## amorphous SiO2 with 4.1 F per nm², C atom (bonded to H and 2 N; C-N 1.32 to 1.33 Å) of intact adsorbed 1,2,4-triazole, coverage 0.69 per nm²
r2SCAN ΔSCF on r2SCAN+rVV10 geometries results
remark: its lab check passed, but had no case like this; one small patch, and a learned potential made the glass; the surface is metastable, as it has a lower form
binding energy Eb of the carbon 1s level with respect to the vacuum level of the surface without adsorbates (calibrated to one measured line): 293.67 eV

## monoclinic HfO₂, complex formed by substitutional Ta on the Hf site and substitutional Mg on the Hf site, ground-state structure at each charge state q
DD-r2SCAN results
remark: not checked against measurements
defect relaxation volume in charge state -1 at EF = E_VBM: -2.8 Å³
trace of the relaxation volume tensor for q = -1, EF at the CBM: -4.1 Å³
change in formation energy per unit tensile biaxial strain in the (001) plane for charge state -1 with the Fermi level at the valence band maximum: 61 meV/%
formation energy change per unit tensile strain under [100] uniaxial stress, q = -1, EF at the valence band maximum: -24 meV/%